First-principles data

trigonal Co2PtSi6 [No. 164]; PBEsol; volumetric mass density: 6.506 g/cm^3; ⟨dNN⟩: 2.298 angstrom; unit-cell edge length a: 3.803 angstrom; unit cell dimension c: 9.813 angstrom; average distance from the Pt site to its 8 nearest neighbors: 2.494 angstrom
PtNi4Zn5 [C2/m], -3% uniaxial strain along [100]; PBEsol; maximum first-shell Ni–neighbour separation r_max: 2.772 angstrom; mean transverse strain ε_trans: 1.270 %